Calculated properties

When a sheet of WS2 is calculated with revPBE, the mean in-plane Young's modulus of the sheet is 135.1 N/m.